| Compound | Space group | System | Method | Remark | Result |
|---|---|---|---|---|---|
| Ta₂W₃C₂N₃ | P3m1 | (0001)-plane biaxial strain: +1% | PET-OMAD-S (machine-learned potential) | - | cell volume per atom 10.6 A^3/atom |
| SrZn2P2 | P-3m1 | - | DFT-PBEsol | - | wavenumber of the lowest-lying optical phonon at the Brillouin zone centre (negative if imaginary) 81.18 cm-1 |
| InCu3O2 | R-3m | +3.6% biaxial strain in the (0001) plane, other dimensions held | DFT-PBEsol | - | mean nearest-neighbour distance 1.961 Å; shortest center-to-vertex distance in the In coordination polyhedron 2.586 Å; longest In bond length in the first coordination shell 2.586 Å |
| PtCo3Ge2Si2 | Pm | - | DFT-PBEsol | doubtful: the average over energy may be far from the value at the Fermi level itself, and can even change the other way | density of electronic states g(E) within roughly 0.2 eV on either side of the Fermi level 0.411 states/eV per atom |
| RuCoAl2 | P4/mmm | P4/mmm order with 33% unlike pairs | rSCAN | - | density of electronic states g(E) within roughly 0.4 eV on either side of the Fermi level 0.492 states/eV per atom |
| Ga2AlNAs2 | P3m1 | - | DFT (LDA) | - | density of electronic states g(E) within roughly 0.2 eV on either side of the Fermi level 0.104 states/eV per atom |
| Hf₂Ti₂CN₃ | R-3m | - | DFT-r2SCAN | - | density 9.748 g/cm3; mean nearest-neighbour distance 2.198 Å; unit-cell edge length a 3.139 Å; length of lattice vector c 30.35 Å; ⟨d⟩ from the Ti site to its 6 NNs 2.173 Å |
| HAlO₂ | - | freestanding sheet | DFT-PBEsol | - | ionization energy 5.73 eV |
| VBr₂ | P-3m1 | keeping the VI₂ lattice | PBE+D3(BJ) | - | total magnetic moment per atom 1.00 μB/atom |
| In3PAs2 | C222 | - | GFN1-xTB (tight binding) | - | bulk elastic modulus 58 GPa |
| ZrSn₃S₈ | - | freestanding sheet, uniaxially strained in-plane by +1.5%, normal to a shortest lattice vector | DFT-r2SCAN | - | ionization energy 6.93 eV |
| Zr₃Si₃N₈ | R3 | - | BLYP | - | hole effective mass m_h* harmonically averaged over directions 1.883 m₀ |